First-principles data

When the reaction O-H* + BCl3 → O-BCl2* + HCl (first ligand exchange) on amorphous SiO₂ surface with an OH density of 4.1 nm⁻² (1.45 nm² cell) is calculated with transition-state theory on HSE06-D3(BJ)//r2SCAN+rVV10 (remark: r2SCAN+rVV10 missed its lab check on barriers; one patch of a glass that a learned potential made), the log10 of the rate constant of crossing the barrier in s⁻¹ (from the adsorbed state, 100 °C) is 8.2, the log10 of the rate constant of crossing the barrier in s⁻¹ (from the adsorbed state, 200 °C) is 9.2, the log10 of the rate constant of crossing the barrier in s⁻¹ (from the adsorbed state, 300 °C) is 9.9 and the log10 of the rate constant of crossing the barrier in s⁻¹ (from the adsorbed state, 400 °C) is 10.3.
When a free-standing wire, 1.32 nm across and running along [110], of CoSi₂ (cobalt silicide) (#225) (41 atoms per repeat, as Co14Si27, 300 K, current along the wire) is calculated with RPBE on rescaled r2SCAN geometries (remark: not checked against measurements; functionals differ widely on its moments; its moments gain little, and may vanish with more k-points), the ballistic conductance (Fermi level shifted by -0.2 eV) is 11.2 G₀, the ballistic conductance (Fermi level shifted by -0.1 eV) is 10.5 G₀, the ballistic conductance (Fermi level shifted by +0.1 eV) is 10.6 G₀ and the ballistic conductance (Fermi level shifted by +0.2 eV) is 10.9 G₀.